First-principles data

According to DFT (PBEsol), the band of the antisymmetric N-H stretch of hydrogen-bonded NH2 bonded to Si (the higher in wavenumber of 2 such; one mode per cell) at the reacting site after the step N-MoF5* + N2H4 → N-MoF4(NHNH2)* + HF (earlier: MoF6 binds at N-H and loses F as HF; one surface proton had also moved) on β-Si₃N₄(0001) with 6.0 NH₂/nm² and 6.0 NH/nm² (in-plane cell area of 1.5 nm²) (remark: such values missed their lab check in r2SCAN+rVV10; the product may have lower forms) has a harm. freq. of 3545 cm-1.